cubic CuMg2Ni (space group Fm-3m) was studied in GGA-PBEsol, where its D(E) averaged from about 0.2 eV below to about 0.2 eV above EF equals 0.423 states/eV per atom, its average Fermi velocity equals 7.770 10⁵ m/s, its Hill shear modulus equals 37.78 GPa, its E_VRH equals 98.96 GPa, its C11 equals 105.2 GPa and its C12 equals 77.33 GPa. orthorhombic Co2S (space group Cmcm) (+4.5% shear strain between [001] and [100]) was studied in LDA, where its D(E) averaged from about 0.2 eV below to about 0.2 eV above EF equals 0.990 states/eV per atom. Within GGA-PBEsol, Sc6In2CN (space group P4/mmm) (+2.25% shear strain between [110] and [001]) is found to have a D(E) averaged from about 0.2 eV below to about 0.2 eV above EF of 0.377 states/eV per atom, an E_strain of 2.424 meV per atom and a shearing stress (τ) of 1.946 GPa. Within HSE06, tetragonal FeNi4Pt4Ru (space group P4mm) (-0.75% biaxial strain in the (110) plane) is found to have a D(E) averaged from about 0.2 eV below to about 0.2 eV above EF of 0.403 states/eV per atom, a near-EF spin polarization of -8.04 % and a largest local spin magnetic moment μ_spin of 3.413 μ_B. Within LDA (VWN), trigonal Hg2S3Zn (space group P-3m1) is found to have a D(E) averaged from about 0.2 eV below to about 0.2 eV above EF of 0.420 states/eV per atom. Within r²SCAN-L, trigonal BaO6Rh2Sr (space group P3m1) (+2.4% biaxial strain in the (0001) plane) is found to have a D(E) averaged from about 0.2 eV below to about 0.2 eV above EF of 0.625 states/eV per atom, an E_strain of 6.445 meV per atom and a mean in-plane stress (negative in compression) of 3.335 GPa. Within LDA, tetragonal Cd2SSn2Te3 (space group P4/mmm) is found to have a D(E) averaged from about 0.2 eV below to about 0.2 eV above EF of 0.234 states/eV per atom. Within mBEEF, tetragonal Co2RhTi (space group P4/mmm) (remark: doubtful: a missing or small moment may come from starting with too little spin, or none) is found to have a D(E) averaged from about 0.2 eV below to about 0.2 eV above EF of 0.862 states/eV per atom and an average Fermi velocity of 3.281 10⁵ m/s. Within GGA-PBEsol, orthorhombic AlBiSe (space group Cmc2_1) is found to have a D(E) averaged from about 0.2 eV below to about 0.2 eV above EF of 0.156 states/eV per atom. Within AM05, TiPdGe (space group P-62m) is found to have a D(E) averaged from about 0.2 eV below to about 0.2 eV above EF of 0.548 states/eV per atom. Within GGA-PBEsol, tetragonal LaOSn (space group P4/nmm) is found to have a D(E) averaged from about 0.2 eV below to about 0.2 eV above EF of 0.234 states/eV per atom. Within r²SCAN-L, Sb2InSn (space group P4/mmm) (-2% biaxial strain in the (001) plane) (remark: doubtful: the k-mesh, or the interpolation on it, may be too coarse) is found to have a D(E) averaged from about 0.2 eV below to about 0.2 eV above EF of 0.499 states/eV per atom and an average Fermi velocity of 8.653 10⁵ m/s.